Relaxed structures from a DFT study of the reaction SiH3Cl* → SiH3* + Cl* on Si-terminated Mo3Si(110) precovered with 3.7 PF3 per nm²

They can include metastable forms and reference structures, such as a clean host or a free molecule. Learned potentials proposed many of the starting structures, and made any amorphous part.

A slab (F15Mo48P5Si24), relaxed in rev-vdW-DF2 with the first 32 atoms held:
92
Lattice="11.9807 0 0 -3.9936 11.2955 0 0 0 22.5" pbc="T T F"
Si 5.99 0 6
Si 9.984 1.412 6
Si 1.997 2.824 6
Si 5.99 4.236 6
Si -1.997 5.648 6
Si 1.997 7.06 6
Si 5.99 8.472 6
Si -1.997 9.884 6
Mo 0.499 0.706 6.865
Mo 3.494 0.706 6.865
Mo -0.499 3.53 6.865
Mo 8.486 3.53 6.865
Mo 4.493 6.354 6.865
Mo 7.488 6.354 6.865
Mo 0.499 9.178 6.865
Mo 3.494 9.178 6.865
Mo 7.987 0.706 7.729
Mo 5.99 2.118 7.729
Mo 3.994 3.53 7.729
Mo 1.997 4.942 7.729
Mo 0 6.354 7.729
Mo -1.997 7.766 7.729
Mo 7.987 9.178 7.729
Mo 5.99 10.589 7.729
Mo 1.498 2.118 8.594
Mo 10.483 2.118 8.594
Mo 6.489 4.942 8.594
Mo 9.485 4.942 8.594
Mo 2.496 7.766 8.594
Mo 5.491 7.766 8.594
Mo -1.498 10.589 8.594
Mo 1.498 10.589 8.594
Si 3.99 1.404 9.422
Si 8 2.825 9.424
Si -0.008 4.242 9.442
Si 3.99 5.664 9.422
Si -0.004 8.484 9.448
Si 4.001 9.876 9.445
Si -3.983 11.293 9.449
Si 7.986 7.057 9.46
Mo 9.473 0.595 10.31
Mo 6.584 0.769 10.309
Mo 5.424 3.433 10.297
Mo 2.528 3.642 10.3
Mo 1.401 6.306 10.309
Mo -1.458 6.433 10.315
Mo -2.547 9.107 10.323
Mo 6.552 9.237 10.325
Mo 2.022 0.737 11.143
Mo 0.007 2.126 11.139
Mo 5.97 6.33 11.141
Mo 0.021 10.621 11.148
Mo 9.978 3.516 11.153
Mo 7.968 4.921 11.153
Mo 3.981 7.757 11.16
Mo 2.001 9.185 11.152
Mo 4.456 2.067 12.118
Mo 7.552 2.211 12.063
Mo 3.559 5.029 12.061
Mo -0.396 7.932 12.248
Mo 0.411 4.812 12.259
Mo 8.346 7.578 12.262
Mo 4.405 10.47 12.263
Mo 7.62 10.758 12.252
Si 2.071 2.896 12.65
Si -1.924 5.727 12.637
Si -2.053 9.803 12.634
Si 6.029 0.09 12.668
Si 9.905 1.337 12.656
Si 5.931 4.152 12.665
Si 1.945 6.955 12.662
Si 6.039 8.569 12.655
P 0.308 4.503 14.621
P 7.892 6.962 14.559
P -0.172 8.429 14.591
P 4.189 10.371 14.635
P -3.914 11.282 14.562
F 1.169 1.115 14.809
F 6.608 6.056 14.799
F 0.149 9.933 14.973
F -0.543 3.261 15.098
F 3.043 9.441 15.198
F 8.881 6.037 15.385
F 7.877 0.358 15.502
F 10.962 0.586 15.532
F 1.598 4.256 15.501
F 0.961 7.788 15.49
F -0.37 5.544 15.595
F -1.362 8.218 15.606
F 5.335 9.78 15.553
F -3.3 10.261 15.594
F 7.583 7.985 15.713
